First-principles data

Calculations on Cs2WBr6 [Fm-3m] with DFT (PBEsol) yield a DOS near EF (about ±0.2 eV) of 1.209 states/eV per atom, a G_VRH of 6.67 GPa, a Hill-averaged Young's modulus of 16.97 GPa, a C11 of 18.90 GPa, a C12 of 9.22 GPa and a C44 of 8.26 GPa.
Calculations on TaRhCoZn [F-43m] (+2.4% isotropic strain within the (110) plane) with TM yield a magnetization M of 0.25 Bohr magnetons per atom.
With DFT (PBEsol), we obtain for CsY5S8 [C2/m] (under biaxial strain of -3.6% in the (001) plane, other dimensions fixed) an elastic strain energy of 27.68 meV atom⁻¹ and an average of the two in-plane principal stresses (tension taken as positive) of -4.917 GPa.
Calculations on Li2HgSnS2Se2 [Fmm2] with DFT (PBEsol) yield a polycrystalline transverse sound velocity of 1.698 km/s and a θD^el of 196.8 K.
Calculations on ZnHfO3 [R3c] with vdW-DF yield a C33 of 239.9 GPa, a C44 of 77.99 GPa, an isotropic Poisson ratio (VRH) of 0.295, a longitudinal acoustic velocity (polycrystalline average) of 5.842 km/s, a polycrystalline transverse sound velocity of 3.149 km/s and a θD^el of 454.2 K.
With DFT (PBEsol), we obtain for L10 AuCu [P4/mmm] (uniaxial strain ∥ [110]: +1.6%) a DOS near EF (about ±0.2 eV) of 0.303 states/eV per atom, an elastic strain energy of 0.854 meV atom⁻¹ and an axial stress under uniaxial loading (tensile positive) of 1.259 GPa.
Calculations on BaAg2C2O6 [P-3] (on the lattice of PbAg2C2O6) with r²SCAN+rVV10 yield a theoretical smallest valence-to-conduction band gap at the same k-point of 3.462 eV.
With rMS-RPBEl, we obtain for an atomically thin sheet of PbFI (in-plane uniaxial ε = -1%, ⊥ shortest lattice translation) an ionization potential of 6.46 eV.